DFT results

Calculations on one impact of a neutral 25 eV Ar atom on fluorinated (-111)-oriented surface of monoclinic-phase HfO2 with fluorine at 18.3 atoms per square nanometre (incident along the normal, aimed at a point 0.1 Å from the highest atom, which is F, on a line that passes 0.08 Å from F 1.8 Å above the top and 0.69 Å from Hf at the top, slab at 0 K) with r2SCAN molecular dynamics (remark: not checked against measurements; one trajectory, not a mean) yield an angle of reflection θr of Ar relative to the normal of 38 deg and a deflection angle of the reflected Ar from its incoming direction of 142 deg. With r2SCAN molecular dynamics, we obtain for one impact of a neutral 35 eV Ar atom on rearranged form of amorphous SiO2 with F (incident along the normal, on a line that passes 0.56 Å from F 1.4 Å below the top and 0.92 Å from Si 2.3 Å below the top, slab at 0 K) (remark: not checked against measurements; one trajectory, not a mean; a learned potential made the glass) an angle of reflection θr of Ar relative to the normal of 21 deg and a deflection angle of the reflected Ar from its incoming direction of 159 deg. With r2SCAN molecular dynamics, we obtain for one impact of a neutral 5 eV Ar atom on (0001) graphite surface (incident axis tilted 45° from the surface normal, two top-layer C atoms 1.47 and 0.92 Å off axis, slab T = 0 K) (remark: not checked against measurements; one trajectory, not a mean) an angle of reflection θr of Ar relative to the normal of 59 deg and a deflection angle of the reflected Ar from its incoming direction of 76 deg. Calculations on one impact of a neutral 25 eV Ar atom on rearranged form of amorphous Si3N4 with F and NH (incident along the normal, on a line that passes 0.33 Å from H 1.0 Å below the top and 0.78 Å from N 1.8 Å below the top, slab at 0 K) with r2SCAN molecular dynamics (remark: not checked against measurements; one trajectory, not a mean; a learned potential made the glass) yield an angle of reflection θr of Ar relative to the normal of 4 deg and a deflection angle of the reflected Ar from its incoming direction of 176 deg.